GaAlNAs (Pmc21) / PBE / density of states within about 0.4 eV of the Fermi level: 0.070 states/eV per atom
η-Ta2N3 / LDA / density of states within about 0.4 eV of the Fermi level: 0.275 states/eV per atom
W3ReSe8 (No. 187), at 6 GPa / PBE (remark: doubtful: the average over energy may be far from the value at the Fermi level itself, and can even change the other way) / density of states within about 0.4 eV of the Fermi level: 0.236 states/eV per atom
HfMoTi2O8 (C2/m) / WC / density of states within about 0.4 eV of the Fermi level: 0.320 states/eV per atom / spin polarisation near the Fermi level: 57.84 % / largest spin moment on one atom: 1.232 μB
HfZr3AlN3 (No. 187) / PBEsol / density of states within about 0.4 eV of the Fermi level: 0.250 states/eV per atom
RuCo (P3m1) / PBEsol (remark: doubtful) / density of states within about 0.4 eV of the Fermi level: 1.163 states/eV per atom
Mg10GaAs (No. 38) / PBE (remark: doubtful) / density of states within about 0.4 eV of the Fermi level: 0.361 states/eV per atom
HfZr2Ta3N6 (No. 25) / PBE / density of states within about 0.4 eV of the Fermi level: 0.360 states/eV per atom